Compound; Space group; System; Method; Remark; Polycrystalline transverse sound velocity [km s⁻¹]; Debye characteristic temperature from elastic data [K]
LiCoIrSi; #216; SL with (m, n) = (1, 1); PBEsol; -; 3.316; 494.4
MnCrB4; #191; SL with (m, n) = (2, 2); LDA; doubtful; 5.760; 987.0
Zr2PdAuGa2; P-6m2; 1 + 1 superlattice; PBEsol; -; 2.482; 320.4
ordered Sr0.5Ca0.5GeN; #99; SL with (m, n) = (1, 1); HSE06; -; 3.054; 391.5